Within r2SCAN+rVV10, Ca3Pb3Bi6Te16 (C2/m) is found to have a net moment of 0.00 μB per atom.
Within DFT-r2SCAN, rhombohedral Ti12Li8B32I (R-3m) is found to have a net moment of 0.00 μB per atom.
Within DFT-r2SCAN, rhombohedral LuLaO3 (R3c) is found to have a net moment of 0.00 μB per atom.
ScCdSbTe (P4/mmm) was studied in r2SCAN+rVV10, where its net moment equals 0.00 μB per atom.
Within DFT-r2SCAN, Y17Zr20N40 (R3m) is found to have a net moment of 0.00 μB per atom.
Within r2SCAN+U, orthorhombic Cr7Mg5O16 (C222_1) (remark: the magnetic order is undecided) is found to have a net moment of 0.29 μB per atom.
tetragonal La3Li2C (I4/mmm) was studied in DFT-r2SCAN (remark: the magnetic order is undecided), where its net moment equals 0.19 μB per atom.
Within DFT-r2SCAN, hexagonal MoZnN2 (P6_3mc) is found to have a net moment of 0.00 μB per atom.
rhombohedral Ag32PtS8O32Te7 (R3) was studied in r2SCANh, where its net moment equals 0.00 μB per atom.
Within DFT-r2SCAN, orthorhombic SnIr4Sb3 (Pmmn) is found to have a net moment of 0.00 μB per atom.
Within r2SCAN+rVV10, orthorhombic Al2Te2Se (Imm2) is found to have a net moment of 0.00 μB per atom.
triclinic Zn5AlV5O21C (P1) was studied in r2SCANh, where its net moment equals 0.00 μB per atom.
Within DFT-r2SCAN, trigonal Zn7MgLi24P4 (P3m1) is found to have a net moment of 0.00 μB per atom.
Within DFT-r2SCAN, Sr2MgTeO6 (R-3) is found to have a net moment of 0.00 μB per atom.
hexagonal Ge3As2Te6 (P6_3mc) was studied in rev-vdW-DF2, where its net moment equals 0.00 μB per atom.
LiMg6InTe8 (Imm2) was studied in r2SCAN+rVV10, where its net moment equals 0.00 μB per atom.
Within DFT-HSE06, cubic WBeO4 (Pm-3n) is found to have a net moment of 0.00 μB per atom.
trigonal TiGaTe3Cl (P-3m1) was studied in r2SCAN+D4, where its net moment equals 0.00 μB per atom.
Within r2SCAN+U, tetragonal WMn2O6 (P4_2/mnm) is found to have a net moment of 0.00 μB per atom.
Within r2SCAN+rVV10, monoclinic In7GdTeSe19 (P2_1) (remark: the magnetic order is undecided) is found to have a net moment of 0.25 μB per atom.
Within r2SCAN+rVV10, Ag3BiSe4 (C2/m) is found to have a net moment of 0.00 μB per atom.
Within DFT-HSE06, triclinic Ti15Sr16PoO48 (P-1) is found to have a net moment of 0.00 μB per atom.
rhombohedral Zn3Mg2TeS4 (R3m) was studied in DFT-r2SCAN, where its net moment equals 0.00 μB per atom.
Within DFT-r2SCAN, tetragonal FeCoN2 (I-42d) is found to have a net moment of 0.00 μB per atom.